Computed values

* Mg$_{3}$N$_{8}$Si$_{3}$Y$_{2}$ in Pm, Sb replacing Si (site 2 of 2), sublattice concentration 1/6: vdW-DF2 (remark: doubtful: it includes the strain energy of another functional's geometry) substitution energy 5.4 eV